DFT results

As measured, Si3N4 (amorphous) has an electron affinity of 2 eV. Within HSEsol, β-Si₃N₄(0001) surface (5.9 Å thick) is found to have an electron affinity of 3.51 eV.
A freestanding sheet of Ge₂Sc₂Se₅ [P3̄m1] (2 layers thick) was studied in rev-vdW-DF2, where its electron affinity equals 5.09 eV.
Within HSE06@PBE, AlYO₃(112̄0) surface [P3m1] (9.9 Å thick) is found to have an electron affinity of 2.17 eV.
Within SCAN, ordered Si₀.₅Ge₀.₅(100) surface [Ama2] (H-terminated 9.8 Å slab) is found to have an electron affinity of 3.46 eV.
The (100) surface of GeSiO4 [Pmn21] (8.4 Å film) was studied in PBE+D3(BJ), where its electron affinity equals 5.95 eV.
vacancy-ordered double perovskite Cs₂TeCl₆(111) surface (18.1 Å thick) was studied in revTPSS, where its electron affinity equals 3.25 eV.
A (110)-oriented film of ordered Sc₀.₅Al₀.₅N (t_film ≈ 8 Å, surface ∥ parent {100}_cubic, outermost Sc → Ga) was studied in RPBE, where its electron affinity equals 3.36 eV.
As measured, TiO2 (rutile, P42/mnm) has an electron affinity of 3.9 eV (approximate). rutile TiO₂(100) surface (11.6 Å thick) was studied in WC, where its electron affinity equals 5.73 eV.
Within LDA, a sheet of WMoSe4 [Pmmn] (1 layer) is found to have an electron affinity of 4.03 eV.
A sheet of MoSTe was studied in PBEsol (remark: doubtful), where its electron affinity equals 3.35 eV.
Pb₃Se₂Te(010) surface [P2₁/m] (6.6 Å thick) was studied in r2SCAN, where its electron affinity equals 3.99 eV.
A freestanding sheet of In₃Ga₃S₂Se₄ [Cm] (layer number N = 1) was studied in HSE06@PBE, where its electron affinity equals 3.91 eV.